DFT results

* a shorted capacitor of polar (Pca21) Hf0.5Zr0.5O2 (001) between W(110) electrodes, 8 cation planes thick, ordered alloy, bcc W strained to fit the film, abrupt single-domain model, polarization counted from cubic fluorite, with 1 O removed for each outermost cation at its top interface, polarized away from the top interface, planes counted from the interface that the polarization points away from: r2SCAN+rVV10 (remark: not checked against measurements) layer-averaged cation Bader charge (cation layer 7) 2.66 e, layer-averaged cation Bader charge (cation layer 8) 2.28 e